Simulation summary

ZnO (space group P6_3mc) doped with 5.9×10²⁰ cm⁻³ of Mn replacing 1.39% of the Zn atoms, periodic neutral impurities, r2SCAN lattice of the undoped host, spin-orbit coupling neglected; r²SCAN (remark: not checked against measurements); projection of the CBM state onto Mn: 0.6 %; minority-minus-majority spin splitting of the conduction band minimum (CBM): 0.019 eV
R3m InGaZnO4 with 11.1% of the In atoms replaced by Mn (1.4×10²¹ cm⁻³), gallium and zinc occupying different crystal layers, neutral dopant superlattice, r2SCAN cell parameters of the undoped host, SOC excluded; r²SCAN (remark: not checked against measurements); projection of the CBM state onto Mn: 1.0 %; minority-minus-majority spin splitting of the conduction band minimum (CBM): 0.015 eV